Task: estimate the r2SCAN+rVV10 result for KMgAsO4·6H2O (Pmn21).
Answer: V/N 9.6 Å³/atom

Q: What does r2SCAN give for monoclinic Cd₂MnS₃ (Cm)?
A: The mean Bader effective charge QB of Cd is 0.94 e, the mean Bader effective charge QB of Mn is 1.24 e and the mean Bader effective charge QB of S is -1.04 e.

Q: What does r2SCAN give for Ti4NbN5 (C2/m)?
A: The Ti 3d contribution to N(EF) in states per eV per Ti atom is 0.70, the Nb 4d contribution to N(EF) in states per eV per Nb atom is 0.67 and the N 2p contribution to N(EF) in states per eV per N atom is 0.11.

Task: estimate the r2SCAN+rVV10 result for NaScPuBr6 (P-31c).
Answer: net magnetic moment μ 0.67 μ_B/atom